the Ru_5 cluster on α-cristobalite SiO2(101) (4.9 NH2/nm²) (lowest flat-lying form) was studied in r2SCAN+rVV10 (remark: may include a change of the surface itself; the surface is metastable, as it has a lower form; the flat form isn't level), where its net Bader charge on the cluster equals 0.09 e and its net Hirshfeld spin moment on the cluster equals 2.0 μB.
a 3-atom Rh cluster on θ-TaN(0001), with a full layer of NH in the places of the next N (lowest flat-lying form) was studied in DFT (PBEsol) (remark: an idealized termination), where its net Bader charge on the cluster equals 0.44 e and its adhesion energy against the free cluster frozen in this shape (positive if bound) equals 5.85 eV.